crystal; symmetry; case; measured; theory; remark; surface energy σ [J/m^2]
tetragonal Cu3SbTe4; I-42m, #121; (110) slab; -; r2SCAN; -; 0.30
cubic Nb2ReOs; Fm-3m, #225; (331) slab; -; r2SCAN; -; 2.85
ScPtAl; Pnma; (210) surface; -; r2SCAN; -; 1.52
triclinic NiGa7Si8O28; P1, #1; (-111) slab; -; r2SCAN; may be polar; 1.20
monoclinic Fe3Pt7; C2/m, #12; (001) slab; -; r2SCAN; -; 2.00
orthorhombic RbBiCdTe3; Cmcm, #63; (130) slab; -; r2SCAN+rVV10; -; 0.33
cubic Ti; P4132, #213; (100) slab; Ti (phase not stated): mean surface energy 1.69 J/m² (at the melting point); r2SCAN; perhaps lowered by a distortion; 1.90
Pd3Se4; C2/m; (001) surface; -; RPBE; -; 0.13
chalcopyrite CuGaSe2; -; (111) slab; -; r2SCAN; may be polar; 0.59
monoclinic Ag2Al2TeSe3; C2, #5; (101) slab; -; r2SCAN; -; 0.42
hexagonal Sc5Si3; P63/mcm, #193; (0001) slab; -; PBEsol; -; 1.51
tetragonal Ta11Al4; P42/mnm, #136; (100) slab; -; r2SCAN; -; 2.41
tetragonal Ag2HgGeSe4; I-42m, #121; (103) slab; -; r2SCAN+rVV10; -; 0.42
monoclinic Pd7In5; C2/m, #12; (31-1) slab; -; r2SCAN; -; 1.00
Fe2AlB2 MAB phase; -; (111) slab; -; r2SCAN; -; 2.32
rhombohedral ZnMnTi2O6; R3, #146; (10-17) slab; -; r2SCAN; -; 0.94
Sb(N3)3; R-3; (0001) surface; -; r2SCAN+rVV10; -; 0.12
monoclinic CaSi7N10; Pc, #7; (010) slab; -; r2SCAN; -; 2.13
monoclinic Sr2YbNbO6; P21/c, #14; (010) slab; -; r2SCAN+rVV10; -; 1.43
orthorhombic TaCoNi2; Amm2, #38; (100) slab; -; r2SCAN; -; 2.54
hexagonal Hf5Ge3B; P63/mcm, #193; (10-10) slab; -; r2SCAN; -; 1.73
rhombohedral Bi3Sb; R3m, #160; (10-14) slab; -; r2SCAN+D4; -; 0.39
triclinic Pd13S2; P-1, #2; (103) slab; -; RPBE; -; 0.81
LaCuW2O8; P-1; (100) surface; -; r2SCAN; -; 0.49
Ag4SiO4; P42/n; (111) surface; -; r2SCAN; -; 0.59
orthorhombic Ca3Ni2Ga9; Immm, #71; (123) slab, NM calculation; -; r2SCAN+rVV10; -; 1.16
wurtz-kesterite Ag2ZnSiS4; -; (011) slab; -; r2SCAN; -; 0.33
CdGa4Sb4Se; Imm2; (152) surface; -; r2SCAN; -; 0.50
Pr3Re2O9; P-1; (10-1) surface; -; r2SCAN; -; 1.16
Ca2In; Pnma; (010) surface; -; PBEsol; -; 0.71
Pb2HfF8; C2/m; (20-1) surface; -; r2SCAN; -; 0.24
orthorhombic Mg4CdSe5; Cmc21, #36; (150) slab; -; r2SCAN+rVV10; -; 0.56